Simulation summary

CdHgSSe (R3m), +2.4% uniaxial strain along [0001]
functional: Stillinger-Weber (force field)
V/N: 26.7 Å^3/atom

Nb2VN3 (P-6m2)
functional: PET-MAD-S 1.6 (machine-learned potential)
V/N: 10.1 Å^3/atom

Pb2TiSnO6 (I4mm), at 6 GPa
functional: r²SCAN+rVV10
V/N: 12.4 Å^3/atom

SnGe3SSe3 (Pm)
functional: rev-vdW-DF2
V/N: 23.9 Å^3/atom